amorphous gallium-zinc oxide (1:5 Ga:Zn), Zn atom (bonded to 4 O; 3.41 Å from the defect) at an O vacancy holding one H (charge +1; as H on metal; the missing O was bonded to 1 Ga and 3 Zn; nearest metals Zn at 1.7 Å, Zn at 2.1 Å, Zn at 2.2 Å, Ga at 3.0 Å and Zn at 3.4 Å) by LAK on r2SCAN geometries (remark: such values missed their lab check; a learned potential made the glass) => quadrupole coupling C_Q of ⁶⁷Zn 19.9 MHz
amorphous Ga-Zn oxide (Ga:Zn = 1:2), Zn atom (bonded to 3 O and 1 H; to 4 O without the defect; 2.12 Å from the defect) at an O vacancy holding one H (charge +1; as H on metal; the missing O was bonded to 1 Ga and 3 Zn; nearest metals Ga at 1.7 Å, Zn at 2.2 Å, Zn at 2.3 Å, Zn at 2.6 Å and Zn at 3.4 Å) by r2SCAN meta-GGA (remark: such values missed their lab check; a learned potential made the glass) => quadrupole coupling C_Q of ⁶⁷Zn 42.6 MHz, field-gradient asymmetry η 0.26